Calculated properties

(101̄7)-oriented BiSc(BO₃)₂ surface (R3̄) by r2SCAN+rVV10 => specific surface energy 0.9 J/m²
(101)-oriented Hf₄NiIr surface (I422) by r²SCAN => specific surface energy 2.0 J/m²
(213̄0)-oriented Mo₂Fe₃Si surface (P6₃/mmc) by r²SCAN => specific surface energy 2.8 J/m²
Mo6Fe3NiN2 (P21), (001) surface by r²SCAN => specific surface energy 2.9 J/m²
AlTeI (Pnma), (100) surface by r2SCAN+rVV10 => specific surface energy 0.1 J/m²
Y4MgN3 (P63/mmc), (0001) surface by r²SCAN => specific surface energy 0.9 J/m²
(112)-oriented C₂ONSF surface (Pca2₁) by r2SCAN+rVV10 => specific surface energy 0.1 J/m²
AgGaGeSe4 (I-4), (100) surface by r2SCAN+rVV10 => specific surface energy 0.7 J/m²
(101̄0)-oriented CaNiAl₉ surface (P6₃/mmc), non-spin-polarized by r²SCAN => specific surface energy 1.0 J/m²
(100)-oriented Ti₅P₃ surface (Pnma) by r²SCAN => specific surface energy 1.8 J/m²
(203)-oriented Ni₂Se surface (P4/nmm), non-spin-polarized by r²SCAN (remark: perhaps lowered by a distortion) => specific surface energy 0.1 J/m²
SrYPd2 (P4/mmm), (111) surface by r2SCAN+rVV10 => specific surface energy 1.1 J/m²